Simulation summary

We ran HSE06 on a neutral Pb-on-Te antisite defect (site 2 of 2) in Pb₄SeTe₃ (Cmmm, orthorhombic) (periodic cell with 32 atoms) (remark: doubtful: a hybrid seldom loses a moment, so this one has probably kept a false state from its start) and found that its calculated gap between filled and empty levels is 0.000 eV, its net spin moment of the cell is 0.000 μB and its largest spin moment on one atom is 0.000 μB.
When MgCd3Hg3Te7 (Cm) is calculated with LDA, the calculated gap between filled and empty levels is 0.047 eV.